With r2SCAN+U, we obtain for RbTlPuCl6 in #9 a mean Bader charge (Rb) of 0.89 e, a mean Bader charge (Tl) of 0.81 e, a mean Bader charge (Pu) of 2.28 e and a mean Bader charge (Cl) of -0.66 e. With r2SCAN+U, we obtain for Pr2Cu2O5 in #55 a mean Bader charge (Pr) of 2.19 e, a mean Bader charge (Cu) of 1.09 e and a mean Bader charge (O) of -1.31 e.